KCuSe [P63/mmc], Br_Se center, on 1 of 8 sublattice sites by PET-OMat-S (machine-learned potential) → substitution energy 0.65 eV
BaSrTe2 [R3m], Sb substituting for Te (site 2 of 2), 1 in 14 by mBEEF (remark: doubtful: it includes the strain energy of another functional's geometry) → substitution energy 2.82 eV
Mo3ReSe8 [Imm2], P substituting for Se (site 4 of 4), 1 in 16 by mBEEF (remark: doubtful: it includes the strain energy of another functional's geometry) → substitution energy -0.16 eV
LN-type zinc metastannate, Nb_Zn center, on 1 of 8 sublattice sites by PBEsol → substitution energy -0.18 eV
A15 Nb3Pt [Pm-3n], Ru substituting for Nb, 1 in 24 by r2SCAN+SOC (remark: doubtful: it includes the strain energy of another functional's geometry) → substitution energy 0.06 eV
LiH2OCl [Pmma], Br_Cl center, on 1 of 8 sublattice sites by PET-OMat-S (machine-learned potential) → substitution energy 0.58 eV
Ca2MgAl3 [R-3m], In substituting for Al, 1 in 24 by SevenNet-0 (machine-learned potential) → substitution energy -0.16 eV
Mo3Ge4Si2 [C2/m], In_Ge center (next to 3 Ge, 5 Mo and 2 Si), on 1 of 12 sublattice sites by r²SCAN → substitution energy 1.06 eV
Ti3As [I-4], vanadium-for-Ti substitution (next to 2 As and 10 Ti), on 1 of 24 sublattice sites by HSE06 (remark: doubtful: it includes the strain energy of another functional's geometry) → substitution energy 0.47 eV
CaLaPdCu [F-43m], Lu substituting for La, 1 in 8 by BLYP (remark: doubtful: it includes the strain energy of another functional's geometry) → substitution energy 0.12 eV
Cd4ZnSe2Te3 [C2], I_Te center (site 3 of 3), on 1 of 9 sublattice sites by PBEsol → substitution energy 0.62 eV
B2 CoGa [Pm-3m], Au substituting for Co, 1 in 16 by PBEsol → substitution energy 1.53 eV